compound & system & functional & remark & result \\
\hline
Ta(NH₂)(HI)I₃ on N-terminated ε-TaN(101̄1) & - & rev-vdW-DF2 & some starts fell apart, so it may be short-lived & sum of net atomic Bader charges over the adsorbate -0.45 e; adsorption-induced work function shift Δφ for a surface area of 1.12 nm² per adsorbate -0.46 eV; highest unscaled harmonic adsorbate frequency ω_max 3390 cm^-1 \\
non-crystalline In–Ga–Zn oxide with [In]:[Ga]:[Zn] = 4:1:1 & O atom (bonded to 2 In, 1 Ga and 1 Zn; 3.73 Å from the defect) at an O vacancy (charge 0; the missing O was bonded to 4 In; nearest metals In at 1.7 Å, In at 1.9 Å, In at 2.4 Å, In at 2.7 Å and In at 3.5 Å) & LAK on r2SCAN geometries & such values missed their lab check; a learned potential made the glass & NQCC C_Q for ¹⁷O -1.25 MHz \\
gaseous ZrCl4 & 10 Pa in 100 Pa of N2 & CCSD(T)//PBE0-D3(BJ) & not checked against measurements & log10 of the equilibrium fraction of formula units present as monomers at 100 °C 0.0; log10 of the equilibrium fraction of formula units present as monomers at 200 °C 0.0; log10 of the equilibrium fraction of formula units present as monomers at 300 °C 0.0; log10 of the equilibrium fraction of formula units present as monomers at 400 °C 0.0 \\
gaseous HfCl4(NH3) & name: amminetetrachlorohafnium & ωB97M-V without VV10//ωB97X-D3(BJ) & - & dipole moment 5.50 D \\
molecular O₂ trapped interstitially in an amorphous In/Ga/Zn oxide, In:Ga:Zn = 1:1:2 & charge state 0, triplet O₂, neither O atom bonded to a metal & DFT-r2SCAN & a learned potential made the glass & oxygen–oxygen bond length 1.209 Å; highest harmonic wavenumber of the defect with the host atoms frozen 1536 cm^-1; average Bader effective charge of the O in question -0.07 e \\
atomic H adlayer on Ni/Si-terminated NiSi(111) & supercell area of 1.16 nm² & rev-vdW-DF2 & - & WF at 18.1 per nm² 4.86 eV; average Bader charge per adsorbate at a coverage of 18.1 nm⁻² -0.47 e \\
Mo(NH₂)(CO)₅* on the Mo/N-terminated β-Mo₂N(001) surface & - & rev-vdW-DF2 & this method missed its lab check & energy of formation from Mo(s), CH₄(g), H₂O(g), NH₃(g) and H₂(g) 5.95 eV \\
polar o-HfO₂ co-doped with cation-site La (3.12%) and anion-site F (1.56%) & stress-free, Hf₃₁LaO₆₃F SQS supercell, one configuration & DFT-r2SCAN & - & mean static relative permittivity at constant strain 22.0; static relative permittivity εr along the long axis a at constant strain 19.6; low-frequency dielectric constant along [010], clamped cell 23.9; static k value along the polar c axis at fixed strain 22.5 \\
SiBr₃I* → SiBr₂I* + Br* on the Si-terminated tetragonal WSi₂(112) surface & - & rev-vdW-DF2 & this method missed its lab check; the barrier may be far too high, as the path may not begin at the reactant's lowest pose; the saddle is mainly another motion than the bond's breaking & Ea,app (from the gas-phase reactant) -0.42 eV \\
a-InGaZnO₄ cooled at a rate of 270 × 10¹² K/s & O atom (bonded to 1 In and 2 Zn; 3.41 Å from the defect) at an O vacancy holding one H (charge -1; as H on metal; the missing O was bonded to 1 In, 1 Ga and 2 Zn; nearest metals Ga at 1.9 Å, Zn at 2.4 Å, Zn at 2.5 Å, In at 2.9 Å and Ga at 3.4 Å) & DFT-r2SCAN & not checked against measurements; a learned potential made the glass; it may ionize in a larger cell; metals trap two of the electrons, and in HSE06 such forms are almost never as stable as charge +1; without the cell's charged background, about 0.2 eV higher per unit of positive charge; with the core hole its sign may differ & initial-state O 1s core-level binding energy shift relative to the O average in the defect-free film -0.19 eV; initial-state O 1s core-level shift (CLS) from the same atom's binding energy in the pristine structure 0.00 eV \\
monoclinic Ga₂O₃ & complex formed by interstitial O and interstitial O, lowest-energy configuration for each charge state & DFT-HSE06 & not checked against measurements & relaxation volume for q = +2, EF at the VBM 15.8 Å³; relaxation volume of the defect with charge +2, electron chemical potential at the CBM 30.6 Å³; formation energy shift per percent of tensile biaxial (001) strain, q = +2, at EF = EV -211 meV/%; first derivative of the defect formation energy with respect to tensile strain, [100] uniaxial stress, q = +2, Fermi level pinned at the top of the valence band -1 meV/% \\
gas-phase dissociative electron attachment e⁻ + GeMe3(NHMe) → GeMe3⁻ + NHMe & - & ωB97M-V//ωB97X-D3(BJ) & not checked against measurements & 0 K thermochemical threshold energy 2.26 eV \\